Zr2Ta3Ga4 in P21/c | r²SCAN | Fermi-level density of states 0.49 per eV per atom
La2Pd3Ge4Si in P-4m2 | r²SCAN | interband ε_2 at 3 eV 13 | interband ε_2 at 5 eV 8.3
Rb3Ce2PuTe6 in C2/m | r2SCAN+rVV10 | number of 5f electrons per plutonium atom in filled states 5.3 | Pu 5f-band center vs. VBM (occupied states) -1.05 eV | number of 5s electrons per tellurium atom in filled states 1.7 | Te 5s-band center vs. VBM (occupied states) -10.41 eV | number of 5p electrons per tellurium atom in filled states 4.7 | Te 5p-band center vs. VBM (occupied states) -2.05 eV
La5GaAl2 in I4/mcm | r²SCAN | incompressibility 42 GPa
ordered Ba0.5Ca0.5MgSn in P-3m1 | r²SCAN | average partial charge on barium by Bader partitioning 1.26 e | average partial charge on calcium by Bader partitioning 1.29 e | average partial charge on magnesium by Bader partitioning 1.37 e | average partial charge on tin by Bader partitioning -2.64 e
ZnMo2O4 in P-1 | r2SCAN+U | C45 -2.9 GPa | C46 -1.7 GPa | C56 -7.7 GPa
La2Sn5Ge in I4mm | r²SCAN | Fermi-level density of states 0.41 per eV per atom
Zn2MnWN4 in I-42m | r2SCAN + SOC | magnetocrystalline anisotropy constant 0.54 MJ/m³ | magnetic anisotropy energy (MAE) 0.33 meV per magnetic atom